Computed values

| Crystal | Symmetry | Method | Energy of mixing ΔE_mix (reference states: MgZn7O8 and MgZn7S8, both in space group P3m1) [meV/atom] |
|---|---|---|---|
| Zn7MgS2O6 | P3m1, no. 156 | LDA | 44.97 |